First-principles data

[MS2] MgAl2SnO6 in P-3m1 (remark: doubtful: it includes the strain energy of another functional's geometry): E_f = -2.6 eV/atom
[r²SCAN] Ti10Zn8AlGa in I4/mmm: E_f = -0.3 eV/atom
[PBEsol] Ca3Al3Sn2SbO14 in P321: E_f = -2.5 eV/atom
[rVV10] Ge2H7N3O2 in P-1: E_f = -0.1 eV/atom
[LDA] Sn2N2Se in P63/mmc: E_f = -0.1 eV/atom
[RPA@r2SCAN] Mg2PdH4 in I4/mmm: E_f = -0.2 eV/atom
[PET-MAD-S 1.6 (machine-learned potential)] Pd6AuAg in P4/mmm: E_f = 0.0 eV/atom
[vdW-DF-cx] Sc3NiGa3Ge2 in P-62m: E_f = -0.7 eV/atom
[LDA] Ag2HgSnS2Se2 in C2 (remark: doubtful: it includes the strain energy of another functional's geometry): E_f = -0.2 eV/atom
[LDA] W2Ru7Pt in P3m1 (remark: doubtful: it includes the strain energy of another functional's geometry): E_f = 0.0 eV/atom
[PBEsol] GaPd6Te in P4/mmm: E_f = -0.4 eV/atom
[PBEsol] MgInCl5 in Immm: E_f = -1.3 eV/atom
[HSE06] Ti2MnPt2CuAl2 in P-4m2: E_f = -0.7 eV/atom
[HSE06] LiAlS2 in R-3m: E_f = -1.2 eV/atom
[MS-B86bl] Ir3GaGe2 in P6/mmm (remark: doubtful: it includes the strain energy of another functional's geometry): E_f = -0.2 eV/atom
[BEEF-vdW] Hf2VTe6 in C2/m: E_f = -0.6 eV/atom
[MS0] CdCu2I4 in I-42m: E_f = -0.4 eV/atom
[PBEsol] HgCdSeTe in P-4m2: E_f = -0.3 eV/atom
[SevenNet-l3i5+D3(BJ) (machine-learned potential)] SbICl6 in P-421m: E_f = -0.6 eV/atom
[BLYP] Sc2SbO2 in I4/mmm (remark: doubtful: it includes the strain energy of another functional's geometry): E_f = -2.7 eV/atom
[LDA] Co2AuSn4 in R-3m (remark: doubtful: it includes the strain energy of another functional's geometry): E_f = -0.1 eV/atom
[PBEsol] Nb2CoCu in I4/mmm: E_f = 0.0 eV/atom
[PBEsol] Fe3C in R-3c: E_f = 0.0 eV/atom; vs lab value: Fe3C (orthorhombic, Pnma): formation enthalpy = 5.98 kcal/mol (298 K)
[HSE06+D3(BJ)] ZrOTe in P63mc (remark: doubtful: it includes the strain energy of another functional's geometry): E_f = -2.1 eV/atom
[r2SCAN+rVV10] Cu2SnSe2Te in Imm2: E_f = -0.3 eV/atom
[PBEsol] RuAgF6 in P-31c: E_f = -1.6 eV/atom
[PBEsol] Pb3Hg5S8 in P3m1: E_f = -0.2 eV/atom
[SevenNet-l3i5 (machine-learned potential)] Al4CN2S in I-42m: E_f = -0.9 eV/atom
[r2SCAN+rVV10] TaNbNiAl in F-43m: E_f = 0.1 eV/atom
[r²SCAN] YCrCo6 in P4/mmm (remark: doubtful): E_f = 0.2 eV/atom
[LDA] NbCoNiCu in Pmmm: E_f = 0.0 eV/atom
[PBEsol] Ca5Sc3 in Cmmm: E_f = 0.3 eV/atom